Calculated properties

r²SCAN+rVV10 predicts that Sr2LaPaAs4 [P2/m] has a dNN(Pa–As) of 2.84 angstrom, a dNN(La–As) of 3.04 angstrom and a dNN(Sr–As) of 3.10 angstrom.
r²SCAN+U predicts that AgMnVCl6 [P-31c, no. 163] has a V/N of 22.9 Å³ per atom.